r2SCAN+rVV10 predicts that monoclinic Au₂O₃Se₃S (P2₁/m, no. 11) has a formation energy from the elements of -0.57 eV/atom.
r2SCAN+U gives tetragonal Mn₃Fe₉O₁₆ (P4̄m2, no. 115) a formation energy from the elements of -1.78 eV/atom.
r2SCAN meta-GGA predicts that hexagonal Sr₂GeO₃ (P6₃, no. 173) has a formation energy from the elements of -2.46 eV/atom.
r2SCAN meta-GGA predicts that monoclinic Gd₃O₄ (C2/m, no. 12) has a formation energy from the elements of -3.50 eV/atom.
r2SCAN meta-GGA predicts that orthorhombic ordered Cs₀.₂₅K₀.₅Li₀.₂₅Ge₀.₇₅Si₀.₂₅ (Pnma, no. 62) has a formation energy from the elements of -0.29 eV/atom.
As measured, FeVO4 (P-1) has a formation enthalpy of -277.72 kcal/mol, or -2.0072 eV/atom (298 K). r2SCAN+U gives tetragonal FeVO₄ (I4₁md, no. 109) a formation energy from the elements of -1.98 eV/atom.
r2SCAN meta-GGA predicts that InGaTiO5 (Pnma) has a formation energy from the elements of -2.42 eV/atom.
r2SCAN meta-GGA predicts that RbAgSnBi2 (P-3m1) has a formation energy from the elements of -0.19 eV/atom.